r2SCAN ΔSCF on r2SCAN+rVV10 geometries gives a surface Zn atom (bonded to 3 O, and to Cl of the adsorbate; 1.1 Å below the adsorbate-free surface's top heavy atom; one of 2 alike) beside the adsorbed product of the step O-H* + ZrCl4 → O-ZrCl3* + HCl on hydroxylated wurtzite ZnO(0001), with 5.6 bridging OH per nm² (coverage 0.92 per nm²) (remark: its lab check passed, but had no case like this; the slab has an unscreened polarization field; the product may have lower forms) a relaxation contribution to the Zn 2p3/2 chemical shift with respect to the substrate peak of 0.23 eV.